DFT results

r2SCAN predicts that orthorhombic Ca6 In5 Pd1 (#71) has a C11 of 79.7 GPa, a C12 of 34.0 GPa, a C13 of 8.3 GPa, a C22 of 53.3 GPa, a C23 of 34.4 GPa and a C33 of 81.1 GPa.